Formula, Space group, Functional, Remark, Result
LiAuF4, C2/m, "HSE06, on the structure from r2SCAN", -, high-frequency dielectric constant (HSE06) 2.45
Li5SrIr2, P4/mmm, DFT (r2SCAN), -, magnetic moment per atom 0.00 μ_B/atom
TaHg2In3Se2, P-6m2, "r2SCAN+rVV10, for the best-conducting or the mean polarisation", above a zero of ε1 at 4.40 eV that is too damped to count, lowest plasmon excitation energy (polarization-averaged or polarized along the best-conducting direction) 13.51 eV
LuCoC2, Amm2, r2SCAN+rVV10, -, heat of formation -0.40 eV per atom
F4Li2Mg, No. 12, hybrid DFT (HSE06), -, theoretical E_gap 9.38 eV
AlB2ScTi, No. 38, DFT (r2SCAN), -, cell volume per atom 12.4 Å³/atom
BPt, No. 164, DFT (PBEsol), -, heat of formation -0.21 eV per atom
BaPdSn3, No. 107, DFT (r2SCAN), -, Allen-Dynes logarithmic average frequency ωln calculated with the r2SCAN functional 10.3 meV; λ⟨ω²⟩ (r2SCAN) 53 meV²